Q: What does rev-vdW-DF2 give for the band of the Si-H stretch of SiH bonded to Ge and two Si (one mode per cell) at the reacting site after the step Cl* + H* → HCl(g) (at two bonded surface atoms (Ge-Cl and Ge-H)) on otherwise H-covered Si(110) (1.3 nm² cell) (remark: the product may have lower forms)?
A: The harmonic vibrational wavenumber ν̃ is 2048 cm⁻¹.

Q: What does DFT (PBEsol) give for the band of the bend of OH bonded to Si (the 3rd highest in wavenumber of 3 such; 2 modes per cell) at the reacting site after the step Hf-O-H* + ZrCl4 → Hf-O-ZrCl3* + HCl (earlier: HfCl4 binds at O-H and loses Cl as HCl, then H2O replaces the grafted group's Cl with OH, releasing HCl (three times)) on (101)-oriented alpha-cristobalite SiO2 with 4.9 Q3 Si-OH surface sites per nm² (simulation cell of 1.6 nm²) (remark: such values missed their lab check in r2SCAN+rVV10; the product may have lower forms; less sure, as it couples to atoms that were held)?
A: The mean harmonic wavenumber weighted by IR intensity is 865 cm⁻¹.

Task: estimate the HSE06 at r²SCAN's lattice result for the Si_i defect in β-Si3N4 (charge +3, Cs symmetry, local vibrational mode: the 2nd highest of 2 found about its light atoms, mostly of atoms other than the defect's Si, in a phonon gap) (remark: its lab check passed, but had no case like this; further local modes may be missing; may lie within the host's longitudinal optical band).
Answer: ω_harm 766 cm⁻¹

Task: estimate the rev-vdW-DF2 result for the band of the bend of OH bonded to two Al (mixed with the bend of OH bonded to two Al and Mo; the 2nd highest in wavenumber of 4 such; 2 modes per cell) at the reacting site after the step O-H* + MoOCl4 → O-MoOCl3* + HCl on hydroxylated (0001) surface of α-Al2O3 at a bridging OH coverage of 15.3 nm⁻² (simulation cell of 1.4 nm²) (remark: such values missed their lab check in r2SCAN+rVV10; the product may have lower forms).
Answer: mean harmonic wavenumber weighted by IR intensity 915 cm⁻¹

Task: estimate the r2SCAN meta-GGA result for the P_Hf defect in baddeleyite-type HfO2 (charge +1, C1 symmetry, local vibrational mode: the 2nd highest of 4) (remark: its lab check passed, but had no case like this).
Answer: ω_harm 1012 cm⁻¹